DFT results

crystal & space group & expt. & method & bulk modulus B [GPa] \\
\hline
polonium dioxide (PoO$_2$) & Pbca, orthorhombic & - & r2SCAN meta-GGA & 34 \\
Pb$_2$HfO$_6$ & Pbcn, orthorhombic & - & r2SCAN meta-GGA & 147 \\
YMg$_2$Ni & Cmcm, orthorhombic & - & r2SCAN meta-GGA & 54 \\
MnHfO$_3$ & R-3, rhombohedral & - & r2SCAN+U & 161 \\
SbTe$_2$F$_6$ & P-1, triclinic & - & r2SCAN+rVV10 & 21 \\
Heusler Pd$_2$MnGe & Fm-3m, cubic & - & r2SCAN meta-GGA & 148 \\
AgNbO3 & Pbcm & - & r2SCAN meta-GGA & 147 \\
Ta3W5Mo4 & C2/m & - & r2SCAN meta-GGA & 277 \\
KCuSe & Pnma, orthorhombic & - & r2SCAN+rVV10 & 26 \\
Co5Si & P-3m1 & - & r2SCAN meta-GGA & 205 \\
fcc copper & - & bulk modulus 142 GPa (fcc) & r2SCAN meta-GGA & 164 \\
LiSc$_3$Rh$_8$Ga$_4$ & Pm-3m, cubic & - & r2SCAN meta-GGA & 178 \\
GaCl$_2$F & Immm, orthorhombic & - & r2SCAN meta-GGA & 26 \\
iron oxyfluoride (FeOF) & Pnma, orthorhombic & - & r2SCAN+U & 104 \\
Y$_2$ZnMn$_4$Te$_4$O$_{24}$ & P-1, triclinic & - & r2SCAN+U & 119 \\
AgTaMoS$_4$ & Cmcm, orthorhombic & - & r2SCAN+rVV10 & 79 \\
ZrTaC$_2$ & R-3m, rhombohedral & - & GGA-PBEsol & 290 \\
ordered Sc$_2$Te$_{0.5}$S$_{2.5}$ & C2, monoclinic & - & r2SCAN meta-GGA & 79 \\
MgCdSiS$_4$ & I-4, tetragonal & - & r2SCAN+rVV10 & 41 \\
Ti$_{16}$O$_{31}$ & C2/m, monoclinic & - & r2SCAN meta-GGA & 175 \\
A15 Ta$_3$Sb & - & - & r2SCAN meta-GGA & 199 \\
Tl$_7$Ru$_8$O$_{28}$ & R-3m, rhombohedral & - & r2SCAN meta-GGA & 153 \\
TiPtB & P-3m1, trigonal & - & r2SCAN meta-GGA & 216 \\
1T-tantalum carbosulfide & - & - & r2SCAN meta-GGA & 56 \\